DFT results

Co(VO)2(PO4)2·4H2O in P-1
functional: r²SCAN+U
RMS atomic displacement (Co, a axis, 298 K): 0.119 angstrom
root mean square displacement (RMSD) of Co along the crystallographic b axis at 298 K: 0.118 angstrom
rms displacement of Co along c at 298 K: 0.098 angstrom
RMS atomic displacement (V, a axis, 298 K): 0.069 angstrom
root mean square displacement (RMSD) of V along the crystallographic b axis at 298 K: 0.070 angstrom
rms displacement of V along c at 298 K: 0.078 angstrom

Zn4KAsP2 in #166
functional: r2SCAN
rms displacement of K along c at 298 K: 0.128 angstrom
√⟨u_⊥c²⟩ of K at 298 K: 0.134 angstrom
rms displacement of Zn along c at 298 K: 0.150 angstrom
√⟨u_⊥c²⟩ of Zn at 298 K: 0.125 angstrom
rms displacement of As along c at 298 K: 0.125 angstrom
√⟨u_⊥c²⟩ of As at 298 K: 0.118 angstrom

W2FeYO8 in #2
functional: r²SCAN+U
RMS atomic displacement (Y, a axis, 298 K): 0.078 angstrom
root mean square displacement (RMSD) of Y along the crystallographic b axis at 298 K: 0.076 angstrom
rms displacement of Y along c at 298 K: 0.066 angstrom
RMS atomic displacement (Fe, a axis, 298 K): 0.079 angstrom
root mean square displacement (RMSD) of Fe along the crystallographic b axis at 298 K: 0.107 angstrom
rms displacement of Fe along c at 298 K: 0.103 angstrom

C4H14Al2N2O10P2 in P21/c
functional: r²SCAN+rVV10
RMS atomic displacement (N, a axis, 298 K): 0.137 angstrom
root mean square displacement (RMSD) of N along the crystallographic b axis at 298 K: 0.113 angstrom
rms displacement of N along c at 298 K: 0.103 angstrom
RMS atomic displacement (H, a axis, 298 K): 0.196 angstrom
root mean square displacement (RMSD) of H along the crystallographic b axis at 298 K: 0.178 angstrom
rms displacement of H along c at 298 K: 0.168 angstrom